Simulation summary

compound, space group, system, functional, theoretical widest gap near the Fermi level [eV], theoretical gap between filled and empty levels [eV]
Ag2CdSiSe4, "I-42m, No. 121", "Mg_Ag, on 1 of 8 sublattice sites", HSE06, 1.220, 0.000